DFT results

compound, case, theory, remark, quadrupole coupling C_Q of ¹⁷O [MHz]
amorphous InGaZnO4 (cooled at 3 K/ps), "O atom (bonded to 4 Zn; 3.04 Å from the defect) at interstitial H (charge -1; as H on metal; nearest metals Zn at 1.6 Å, Zn at 1.7 Å, Ga at 2.7 Å, In at 2.9 Å and In at 3.3 Å)", HSE06 on r²SCAN geometries, such values missed their lab check; a learned potential made the glass; usually not the lowest form at this charge, 1.16